Simulation summary

With PBEsol on r2SCAN+rVV10 geometries, we obtain for a free-standing (101) film of 6 cation layers cut from tetragonal (P42/nmc) ZrO2 (indexed on a 3.6 × 3.6 × 5.2 Å cell, bare, doped with 1 Ca for Zr and 1 O vacancy per 45 Å² cell, dopants in the outermost cation layer) (remark: not checked against measurements) a Ca incorporation energy per Ca (rock-salt CaO in, monoclinic ZrO₂ out) of -1.316 eV per Ca and a change in the vacuum level difference across the slab relative to the undoped slab (surface closer to the dopants minus surface farther away) of -0.54 eV.